Relaxed structures from a DFT study of these cases:
- C on O's site with added H near the interface of amorphous HfO2 on amorphous InGaZnO4
- C on O's site near the interface of amorphous HfO2 on amorphous InGaZnO4

They can include metastable forms and reference structures, such as a clean host or a free molecule. Learned potentials proposed many of the starting structures, and made any amorphous part.

A periodic cell (CGa20Hf40In20O159Zn20, charge +3, net moment 1 μB), relaxed in r2SCAN:
260
Lattice="11 0 0 0 11 0 0 0 26.3517" pbc="T T T"
O 7.851 0.969 0.026
Zn 7.177 5.103 0.01
O 6.086 8.307 0.196
O 4.436 5.648 0.406
C 10.581 7.05 0.369
O 5.251 10.984 0.407
O 3.437 8.199 0.718
In 9.473 2.365 0.861
Ga 1.229 4.167 0.859
Zn 5.248 1.944 1.058
O 0.074 6.326 1.082
O 7.669 9.737 1.646
O 0.818 9.882 1.612
O 0.722 2.554 1.748
Zn 7.052 7.549 1.77
In 9.725 9.477 1.798
In 1.887 0.81 1.883
O 7.229 5.493 1.892
In 4.782 9.548 1.862
Zn 7.34 0.634 2.068
In 3.615 6.496 2.117
O 6.71 2.52 2.226
O 2.012 5.037 2.216
O 3.67 1.983 2.273
O 8.911 7.475 2.455
O 9.401 3.794 2.648
O 9.235 1.039 2.744
Zn 6.112 4.199 2.936
Ga 8.891 5.579 2.929
O 5.271 7.726 2.875
O 1.896 7.486 3.025
O 3.078 10.328 2.958
Zn 3.131 3.591 3.103
O 5.836 10.899 3.235
Ga 1.537 9.223 3.481
O 4.48 4.954 3.604
In 0.175 3.076 3.719
Zn 8.186 2.518 3.836
Zn 4.178 0.821 3.889
O 10.479 9.376 3.858
Ga 1.323 5.965 3.995
O 1.06 1.037 4.091
O 10.48 5.979 4.073
O 1.739 4.116 4.559
O 7.797 5.989 4.557
In 10.091 0.32 4.692
In 9.279 7.749 4.663
In 5.852 7.203 4.777
Ga 6.714 10.385 4.776
O 6.764 3.309 4.935
O 7.328 8.696 4.962
O 8.04 0.578 5.35
O 3.641 2.161 5.344
O 9.944 2.62 5.297
O 2.686 6.369 5.29
O 1.915 9.334 5.343
In 3.598 4.501 5.731
O 5.317 0.05 5.796
Ga 7.247 4.797 5.891
Zn 5.46 2.106 5.991
In 1.934 0.68 6.067
O 5.578 5.643 6.208
Ga 2.773 7.931 6.212
O 4.63 8.291 6.468
O 10.95 10.811 6.552
O 9.842 7.665 6.659
Ga 10.579 3.179 6.965
Zn 0.319 8.899 6.999
Ga 7.911 1.033 7.176
Ga 4.729 10.044 7.219
O 8.263 4.907 7.415
O 0.012 4.883 7.468
O 0.972 2.03 7.581
O 6.485 2.147 7.607
O 3.007 10.603 7.594
O 3.165 4.471 7.736
Ga 9.653 6.166 7.679
Zn 5.478 6.931 7.725
O 1.798 7.624 7.733
O 9.215 2.256 7.881
Zn 1.686 5.703 8.177
O 8.565 10.655 8.175
In 10.471 0.536 8.592
O 7.158 7.263 8.626
O 5.807 10.39 8.612
O 0.49 9.633 8.937
In 7.712 3.479 8.958
Zn 2.055 2.353 9.12
In 7.52 9.199 9.184
Ga 2.333 9.958 9.237
Zn 5.484 1.257 9.331
O 4.481 6.43 9.269
Ga 4.153 4.511 9.381
O 10.184 6.72 9.414
O 3.973 2.616 9.525
O 6.059 4.479 10.043
O 3.632 8.899 9.979
O 2.104 0.468 10.218
O 2.378 5.408 10.183
Ga 10.824 8.387 10.151
O 7.105 1.916 10.252
In 6.316 6.616 10.536
O 10.056 1.082 10.551
O 8.893 3.997 10.641
Ga 3.117 7.149 10.551
O 9.191 9.113 10.642
Ga 9.589 5.694 10.843
O 1.385 2.744 10.938
O 6.434 8.803 11.011
O 1.367 7.94 11.081
O 5.021 0.546 11.167
Ga 4.829 9.748 11.18
In 8.231 0.58 11.345
In 3.405 1.79 11.513
Zn 0.663 0.62 11.59
O 8.14 6.472 11.647
Zn 6.765 3.334 11.701
Ga 1.717 4.38 11.68
O 10.96 5.132 11.927
O 4.547 6.751 11.886
O 3.57 3.887 12.063
In 9.813 3.162 12.405
In 8.561 8.457 12.587
O 0.263 9.956 12.58
O 4.168 9.341 12.837
O 7.896 2.133 12.884
Ga 4.488 5.203 12.858
Ga 1.038 8.325 12.97
O 8.068 10.501 13.077
O 6.224 4.535 13.167
O 2.663 0.999 13.298
O 10.791 1.574 13.255
O 10.374 7.454 13.335
O 1.987 6.685 13.435
Zn 5.489 8.176 13.496
O 1.269 3.931 13.588
Zn 7.786 5.796 13.716
O 7.205 7.622 13.883
O 9.38 4.557 14.006
Zn 10.269 10.73 13.976
Hf 0.21 5.694 14.105
Zn 3.236 10.313 14.166
Hf 1.452 2.125 14.438
Hf 7.46 0.974 14.639
O 4.25 5.488 14.688
O 1.833 8.843 14.748
O 5.691 2.257 15.042
Hf 2.979 7.099 15.24
O 4.708 8.17 15.332
Hf 5.694 4.238 15.355
O 9.007 10.901 15.444
O 0.699 0.319 15.562
O 6.098 10.824 15.691
O 8.469 2.369 15.761
O 2.908 2.607 15.823
O 7.345 5.245 15.756
O 1.644 5.625 15.823
O 0.145 2.813 15.937
O 10.199 6.02 15.906
O 3.371 10.702 16.076
Hf 9.196 4.272 16.207
Hf 4.528 1.264 16.465
Hf 10.053 1.178 16.623
Hf 5.851 9.05 16.712
Hf 1.335 9.719 16.702
O 7.55 8.096 16.912
O 2.426 7.829 17.117
O 10.818 8.273 17.145
O 5.364 4.255 17.287
Hf 1.766 3.348 17.432
Hf 0.599 6.409 17.413
O 10.872 4.339 17.672
O 5.124 7.391 17.899
O 10.464 10.607 17.896
O 5.859 1.439 17.986
O 8.315 4.629 18.025
Hf 6.799 6.125 18.069
Hf 9.06 8.795 18.125
O 3.487 2.268 18.225
O 9.384 2.03 18.366
O 2.253 10.209 18.378
O 2.116 5.136 18.525
O 5.132 9.899 18.503
O 1.062 1.922 18.59
O 7.981 10.438 18.598
Hf 5.253 3.181 19.044
Hf 3.632 8.456 18.962
O 8.127 7.216 19.168
Hf 9.792 3.887 19.344
O 10.583 6.135 19.326
Hf 2.568 0.858 19.605
O 5.884 5.25 19.633
O 1.75 7.736 19.62
Hf 6.318 0.232 19.705
Hf 9.643 0.464 19.681
O 6.877 2.45 20.087
O 10.011 8.88 20.052
O 4.561 1.255 20.329
Hf 1.365 5.737 20.31
O 2.998 9.907 20.61
O 0.451 0.166 20.674
O 4.163 3.799 20.676
O 0.474 3.99 20.687
O 8.735 4.906 20.746
O 4.323 7.578 20.679
O 9.594 2.277 20.874
Hf 9.238 6.96 20.928
Hf 0.963 9.073 20.901
O 8.121 0.089 20.988
O 2.278 1.98 21.327
Hf 4.705 5.621 21.401
O 5.889 10.006 21.43
Hf 7.556 3.501 21.649
O 0.256 7.102 21.685
Hf 0.391 2.263 21.845
O 7.669 7.99 21.8
O 2.602 5.854 21.898
Hf 4.143 2.309 22.211
O 6.541 5.22 22.204
Hf 4.148 9.259 22.251
Hf 7.646 9.917 22.531
O 2.131 8.664 22.584
O 6.203 2.335 22.813
O 4.04 0.216 22.863
O 9.056 6.266 22.995
O 9.766 9.263 23.049
O 4.258 4.276 23.112
Hf 1.658 6.888 23.343
O 5.16 7.604 23.266
O 0.707 0.89 23.444
O 8.592 3.286 23.36
O 0.362 3.453 23.53
Hf 7.086 6.725 23.463
O 8.632 0.494 23.78
O 3.228 2.168 24.144
O 7.61 8.593 24.334
O 6.273 0 24.366
Hf 10.369 10.757 24.408
Hf 9.715 4.612 24.462
O 0.098 6.247 24.46
Hf 7.337 1.997 24.564
Hf 9.717 7.833 24.595
O 3.034 6.299 24.659
O 3.811 9.353 24.728
O 0.579 8.899 24.8
Hf 4.241 0.397 24.851
O 5.933 5.713 24.896
Hf 1.271 2.254 24.952
Hf 4.201 4.273 25.08
O 8.553 6.208 25.346
Hf 4.585 7.385 25.392
O 5.448 2.621 25.551
O 8.272 3.525 25.785
O 10.735 1.184 25.859
O 9.33 9.528 25.928
Hf 7.225 9.966 25.924
O 2.473 3.639 25.997
O 2.426 0.513 26.081
O 10.828 3.892 26.057
In 2.009 9.393 26.164

A periodic cell (CGa20Hf40In20O159Zn20, charge +2), relaxed in r2SCAN:
260
Lattice="11 0 0 0 11 0 0 0 26.3517" pbc="T T T"
O 7.819 0.914 0.038
O 6.01 8.295 0.155
O 5.248 10.934 0.38
O 4.908 4.631 0.719
C 0.18 6.216 0.702
O 3.498 7.918 0.671
In 1.376 8.119 0.678
In 9.405 2.283 0.847
Ga 1.12 4.451 0.812
O 9.952 6.263 0.766
Zn 5.153 1.954 0.986
O 7.565 9.681 1.635
O 0.693 9.966 1.613
In 1.814 0.844 1.685
Zn 7.131 7.65 1.724
O 7.273 5.62 1.795
In 4.69 9.461 1.763
O 0.899 2.844 1.926
In 4.133 6.208 1.871
In 9.638 9.624 1.892
Zn 7.203 0.546 2.044
O 3.636 1.972 2.211
O 2.317 5.284 2.166
O 6.615 2.38 2.281
Zn 6.1 4.184 2.479
O 9.216 0.896 2.602
O 9.184 3.715 2.641
O 8.911 7.569 2.617
Ga 8.945 5.63 2.716
O 5.337 7.675 2.82
O 3.073 10.314 2.769
O 1.572 7.818 2.93
Zn 3.077 3.593 2.961
O 5.75 10.779 3.347
O 4.678 4.829 3.62
Ga 1.423 9.559 3.569
Zn 4.09 0.78 3.725
In 0.075 3.589 3.709
Ga 1.556 6.16 3.73
Zn 8.009 2.469 3.784
O 10.689 5.718 3.769
O 1.168 0.59 3.984
O 10.355 9.443 3.969
O 1.934 4.201 4.506
O 7.902 5.936 4.538
In 10.142 0.451 4.632
In 5.917 7.139 4.702
In 9.241 7.766 4.677
Ga 6.771 10.366 4.8
O 3 6.587 4.958
O 7.312 8.659 5.025
O 8.103 0.651 5.206
O 10.223 2.577 5.25
O 6.815 3.172 5.155
O 3.648 1.774 5.349
O 1.987 9.374 5.404
In 3.716 4.676 5.586
Ga 7.31 4.763 5.859
In 1.969 0.583 6.065
Zn 5.377 2.084 6.068
O 5.851 0.056 6.244
O 5.67 5.688 6.193
Ga 2.892 7.958 6.156
O 4.709 8.35 6.516
O 10.955 10.777 6.517
O 9.971 7.547 6.577
Zn 0.403 8.854 6.905
Ga 10.646 3.073 6.982
Ga 7.729 0.987 7.061
O 8.302 4.905 7.413
Ga 4.83 10.034 7.384
O 0.074 4.787 7.459
O 1.011 1.938 7.613
O 3.315 4.496 7.586
Ga 9.738 6.09 7.644
O 1.843 7.494 7.577
O 3.092 10.607 7.641
O 6.424 2.182 7.717
Zn 5.538 6.952 7.716
O 9.174 2.187 7.761
O 8.449 10.601 8.038
Zn 1.758 5.615 8.12
In 10.374 0.423 8.474
O 7.178 7.283 8.658
In 7.771 3.438 8.935
O 0.545 9.567 8.873
O 5.711 10.334 8.94
Zn 2.03 2.251 9.18
O 4.51 6.417 9.239
In 7.542 9.206 9.249
Ga 2.357 9.965 9.249
Ga 4.207 4.502 9.302
Zn 5.5 1.317 9.414
O 10.222 6.681 9.369
O 3.941 2.645 9.545
O 6.097 4.468 10.015
O 3.629 8.869 9.975
O 2.399 5.37 10.117
Ga 10.867 8.343 10.105
O 2.155 0.445 10.27
O 7.156 1.93 10.294
O 10.085 0.967 10.434
In 6.33 6.598 10.541
Ga 3.134 7.121 10.53
O 8.959 3.97 10.627
O 9.245 9.07 10.612
Ga 9.608 5.685 10.813
O 1.363 2.727 10.968
O 1.378 7.904 11.075
O 6.473 8.777 11.085
Ga 4.877 9.791 11.1
O 5.048 0.607 11.257
In 8.309 0.643 11.391
Zn 0.652 0.617 11.567
In 3.412 1.813 11.57
O 8.166 6.456 11.633
Zn 6.801 3.359 11.703
Ga 1.711 4.385 11.66
O 10.988 5.183 11.915
O 4.542 6.732 11.856
O 3.526 3.902 12.121
In 9.858 3.235 12.474
In 8.582 8.46 12.568
O 0.276 9.966 12.585
O 4.179 9.369 12.769
O 7.939 2.177 12.912
Ga 4.484 5.216 12.871
Ga 1.054 8.338 12.965
O 8.134 10.518 13.083
O 10.785 1.566 13.215
O 6.226 4.556 13.151
O 2.668 1.013 13.335
O 10.389 7.478 13.349
O 2.006 6.701 13.449
Zn 5.507 8.233 13.452
O 1.203 3.931 13.591
Zn 7.786 5.825 13.729
O 7.212 7.646 13.86
O 9.387 4.617 14.022
Zn 10.265 10.738 13.984
Hf 0.232 5.731 14.137
Zn 3.283 10.311 14.149
Hf 1.439 2.126 14.456
Hf 7.474 1.017 14.664
O 4.271 5.523 14.696
O 1.847 8.866 14.745
O 5.698 2.296 15.044
Hf 3 7.132 15.251
O 4.715 8.226 15.294
Hf 5.71 4.273 15.369
O 9.014 10.947 15.468
O 0.692 0.354 15.567
O 6.105 10.865 15.684
O 8.463 2.411 15.787
O 2.896 2.646 15.813
O 7.357 5.281 15.751
O 1.665 5.653 15.849
O 0.123 2.854 15.932
O 10.223 6.061 15.927
O 3.382 10.733 16.059
Hf 9.215 4.316 16.233
Hf 4.524 1.305 16.464
Hf 10.056 1.223 16.659
Hf 5.853 9.087 16.707
Hf 1.339 9.752 16.7
O 7.571 8.183 16.898
O 2.439 7.869 17.116
O 10.832 8.311 17.169
O 5.362 4.279 17.289
Hf 1.774 3.405 17.433
Hf 0.624 6.449 17.463
O 10.886 4.381 17.68
O 5.129 7.421 17.856
O 10.455 10.643 17.915
O 5.836 1.467 17.985
O 8.328 4.675 18.027
Hf 6.8 6.156 18.097
Hf 9.065 8.846 18.137
O 3.474 2.322 18.22
O 9.383 2.074 18.39
O 2.26 10.259 18.359
O 1.052 1.949 18.545
O 5.142 9.923 18.507
O 2.118 5.182 18.555
O 7.981 10.486 18.641
Hf 3.625 8.49 18.942
Hf 5.233 3.223 19.059
O 8.131 7.259 19.159
Hf 9.823 3.932 19.371
O 10.599 6.155 19.358
Hf 2.545 0.904 19.606
O 5.889 5.292 19.637
O 1.725 7.77 19.607
Hf 6.308 0.269 19.728
Hf 9.63 0.503 19.714
O 6.865 2.466 20.072
O 10.002 8.917 20.077
O 4.541 1.311 20.311
Hf 1.389 5.772 20.382
O 4.283 7.596 20.605
O 2.973 9.956 20.605
O 0.442 0.194 20.682
O 4.119 3.88 20.659
O 0.489 4.016 20.7
O 8.721 4.926 20.731
O 9.592 2.322 20.89
Hf 9.249 6.991 20.934
Hf 0.964 9.096 20.919
O 8.126 0.139 21.045
O 2.254 2.02 21.319
Hf 4.696 5.703 21.438
O 5.886 10.05 21.445
Hf 7.585 3.475 21.642
O 0.269 7.136 21.711
O 7.662 8.018 21.796
Hf 0.382 2.274 21.9
O 2.594 5.947 21.991
Hf 4.126 2.389 22.194
O 6.553 5.18 22.198
Hf 4.129 9.352 22.248
O 2.098 8.725 22.613
Hf 7.664 9.926 22.575
O 3.987 0.339 22.842
O 6.207 2.344 22.776
O 9.062 6.294 22.922
O 4.287 4.339 23.093
O 5.102 7.504 23.054
O 9.779 9.191 23.138
O 8.613 3.197 23.353
Hf 7.087 6.681 23.422
O 0.66 0.884 23.512
O 0.349 3.469 23.514
Hf 1.603 6.968 23.468
O 8.722 0.38 23.923
O 3.185 2.335 24.096
O 7.519 8.564 24.317
O 6.309 10.996 24.298
Hf 7.336 1.911 24.526
Hf 9.675 4.515 24.496
O 0.037 6.145 24.483
O 4.034 9.411 24.483
Hf 9.667 7.741 24.602
Hf 10.507 10.616 24.556
Hf 4.192 0.48 24.847
O 3.006 6.364 24.815
O 5.738 5.837 24.927
O 0.57 8.667 24.938
Hf 1.239 2.262 25.031
Hf 4.146 4.169 25.053
O 8.358 6.108 25.14
Hf 4.573 7.596 25.135
O 5.371 2.406 25.43
O 8.137 3.477 25.787
O 2.35 3.82 25.947
Hf 7.201 9.948 25.881
O 2.505 0.795 26.022
O 10.815 1.016 26.041
O 10.731 3.587 25.993
O 9.291 9.351 26.001
Zn 7.021 5.072 26.281

A periodic cell (CGa20Hf40In20O159Zn20, charge +1, net moment 1 μB), relaxed in r2SCAN:
260
Lattice="11 0 0 0 11 0 0 0 26.3517" pbc="T T T"
O 7.802 0.973 0.027
O 6.051 8.332 0.17
Ga 1.153 5.111 0.285
O 10.347 7.559 0.319
O 5.241 10.977 0.393
O 4.342 5.688 0.455
O 3.41 8.181 0.736
C 0.193 6.708 0.872
Zn 5.244 1.917 1.008
In 9.614 2.38 0.956
O 7.685 9.68 1.613
O 0.754 9.93 1.614
Zn 6.99 7.53 1.732
In 9.743 9.243 1.703
In 1.785 0.867 1.841
O 7.112 5.464 1.814
In 4.798 9.507 1.836
O 0.595 2.537 1.966
Zn 7.359 0.557 2.077
O 3.622 2.009 2.134
O 1.854 5.134 2.151
O 6.61 2.379 2.317
In 3.6 6.499 2.29
O 8.775 7.415 2.569
O 9.181 1.028 2.709
O 9.212 3.78 2.676
Ga 0.648 6.59 2.733
Zn 6.059 4.107 2.798
O 3.147 10.352 2.795
Zn 2.922 3.608 2.865
Ga 8.709 5.545 2.884
O 5.316 7.703 2.852
O 1.974 7.718 3.222
O 5.836 10.806 3.357
O 4.457 4.78 3.485
Ga 1.564 9.504 3.58
Zn 4.172 0.852 3.68
In 0.168 3.714 3.682
Zn 8.159 2.431 3.841
O 10.4 9.274 3.847
O 10.465 5.821 3.937
O 1.205 0.451 4.019
In 10.173 0.362 4.541
O 2.008 3.765 4.626
O 7.755 5.913 4.564
In 9.17 7.723 4.684
In 5.748 7.154 4.818
Ga 6.802 10.339 4.833
O 6.793 3.187 5.044
O 3.639 6.71 4.996
O 7.262 8.606 5.043
O 10.217 2.578 5.161
O 8.167 0.57 5.251
O 3.74 1.617 5.38
O 2.06 9.357 5.456
In 3.613 4.689 5.555
Ga 7.275 4.718 5.911
In 2.004 0.554 6.063
Zn 5.425 2.073 6.062
Ga 2.981 7.93 6.155
O 5.949 0.032 6.327
O 5.675 5.565 6.303
O 10.954 10.722 6.469
O 9.915 7.558 6.601
O 4.755 8.399 6.709
Zn 0.436 8.8 6.842
Ga 10.662 3.025 6.894
Ga 7.746 0.932 7.079
O 0.084 4.729 7.445
O 8.341 4.869 7.41
O 1.828 7.394 7.465
Ga 4.859 10.08 7.474
O 1.012 1.889 7.598
O 3.298 4.456 7.596
Ga 9.78 6.057 7.614
O 9.204 2.148 7.734
O 6.47 2.201 7.701
Zn 5.565 6.9 7.747
O 3.127 10.668 7.704
Zn 1.751 5.562 8.125
O 8.464 10.575 8.096
In 10.407 0.389 8.43
O 7.199 7.24 8.705
O 0.588 9.528 8.846
In 7.826 3.414 8.924
O 5.737 10.363 9.045
Zn 2.034 2.239 9.162
Ga 4.22 4.486 9.28
O 4.518 6.391 9.277
In 7.564 9.164 9.27
Ga 2.376 9.966 9.268
Zn 5.518 1.352 9.439
O 10.26 6.645 9.355
O 3.946 2.635 9.557
O 6.116 4.439 10.022
O 3.648 8.86 9.985
O 2.393 5.373 10.132
Ga 10.892 8.313 10.076
O 2.168 0.436 10.3
O 7.191 1.923 10.285
O 10.107 0.925 10.404
Ga 3.151 7.111 10.545
O 8.992 3.952 10.623
In 6.339 6.563 10.566
O 9.276 9.023 10.617
Ga 9.623 5.673 10.801
O 1.365 2.726 10.957
O 1.392 7.9 11.078
O 6.495 8.754 11.113
Ga 4.918 9.817 11.081
O 5.076 0.639 11.309
In 8.336 0.629 11.371
Zn 0.651 0.605 11.562
In 3.408 1.809 11.577
O 8.183 6.423 11.648
Zn 6.796 3.341 11.694
Ga 1.71 4.381 11.653
O 10.991 5.185 11.927
O 4.555 6.724 11.89
O 3.514 3.891 12.144
In 9.861 3.232 12.478
In 8.584 8.44 12.563
O 0.289 9.963 12.594
O 4.202 9.383 12.752
O 7.94 2.164 12.904
Ga 4.483 5.197 12.886
Ga 1.057 8.332 12.96
O 8.148 10.508 13.067
O 10.781 1.557 13.213
O 6.224 4.533 13.162
O 2.67 1.014 13.352
O 2.009 6.691 13.448
O 10.395 7.476 13.366
Zn 5.508 8.213 13.422
O 1.192 3.917 13.6
Zn 7.785 5.808 13.732
O 7.214 7.631 13.861
O 9.387 4.602 14.032
Zn 10.251 10.725 13.971
Hf 0.231 5.724 14.136
Zn 3.297 10.305 14.135
Hf 1.432 2.115 14.461
Hf 7.462 1.008 14.647
O 4.267 5.505 14.713
O 1.861 8.863 14.734
O 5.684 2.283 15.054
Hf 3.002 7.129 15.246
O 4.724 8.21 15.281
Hf 5.709 4.26 15.384
O 8.995 10.93 15.455
O 0.68 0.344 15.562
O 6.099 10.855 15.682
O 8.447 2.398 15.776
O 2.881 2.625 15.837
O 7.358 5.265 15.754
O 1.653 5.659 15.839
O 0.111 2.835 15.948
O 10.209 6.048 15.931
O 3.378 10.723 16.055
Hf 9.21 4.299 16.238
Hf 4.52 1.291 16.477
Hf 10.034 1.202 16.644
Hf 5.857 9.072 16.694
Hf 1.351 9.749 16.69
O 7.568 8.158 16.89
O 2.448 7.872 17.107
O 10.833 8.31 17.148
O 5.367 4.272 17.308
Hf 0.612 6.447 17.445
Hf 1.758 3.381 17.455
O 10.875 4.369 17.69
O 5.13 7.416 17.868
O 10.462 10.64 17.903
O 5.839 1.466 17.996
O 8.314 4.662 18.033
Hf 6.787 6.145 18.113
Hf 9.061 8.839 18.124
O 3.477 2.308 18.241
O 9.376 2.065 18.378
O 2.251 10.264 18.359
O 2.114 5.17 18.545
O 5.144 9.923 18.485
O 1.054 1.956 18.602
O 7.982 10.482 18.596
Hf 3.637 8.495 18.954
Hf 5.235 3.209 19.086
O 8.112 7.262 19.165
O 10.574 6.169 19.331
Hf 9.794 3.921 19.376
Hf 2.569 0.893 19.634
O 1.736 7.767 19.577
Hf 6.313 0.26 19.723
Hf 9.641 0.496 19.702
O 5.87 5.287 19.656
O 9.993 8.935 20.047
O 6.874 2.476 20.091
O 4.559 1.298 20.342
Hf 1.36 5.786 20.344
O 4.309 7.606 20.649
O 3.023 9.939 20.569
O 0.468 0.194 20.667
O 4.173 3.836 20.727
O 0.471 4.037 20.697
O 8.708 4.933 20.742
O 9.609 2.303 20.884
Hf 9.219 7.002 20.949
Hf 0.961 9.113 20.865
O 8.11 0.122 20.989
O 2.281 2.025 21.345
O 5.876 10.041 21.431
Hf 4.676 5.678 21.474
Hf 7.53 3.524 21.674
O 0.247 7.165 21.662
O 7.641 8.023 21.793
Hf 0.399 2.303 21.882
O 2.581 5.944 21.93
O 6.521 5.221 22.23
Hf 4.135 2.341 22.279
Hf 4.145 9.266 22.252
O 2.119 8.742 22.522
Hf 7.654 9.943 22.551
O 6.182 2.365 22.827
O 3.985 0.238 22.866
O 9.039 6.302 22.948
O 9.741 9.293 23.043
O 4.206 4.31 23.143
O 5.111 7.54 23.198
O 8.577 3.296 23.366
Hf 1.601 7.006 23.38
O 0.71 0.968 23.464
O 0.366 3.498 23.523
Hf 7.081 6.736 23.482
O 8.63 0.529 23.766
O 3.274 2.204 24.267
O 7.573 8.609 24.325
O 6.24 0.025 24.357
O 0.058 6.237 24.418
Hf 10.379 10.773 24.385
Hf 9.692 4.602 24.476
Hf 7.344 2.008 24.612
O 2.944 6.362 24.68
Hf 9.696 7.827 24.658
O 0.615 8.898 24.703
O 3.801 9.309 24.677
Hf 4.163 0.308 24.868
O 5.863 5.743 24.916
Hf 1.235 2.345 25.036
Hf 4.183 4.279 25.119
O 8.446 6.175 25.239
Hf 4.532 7.37 25.431
O 5.535 2.78 25.616
O 8.319 3.5 25.823
O 9.307 9.635 25.841
O 10.744 1.192 25.876
O 2.364 3.882 25.939
Hf 7.217 9.996 25.907
O 10.849 3.842 26.004
O 2.38 0.451 26.067
Zn 7.142 5.035 26.299
In 1.885 9.303 26.27
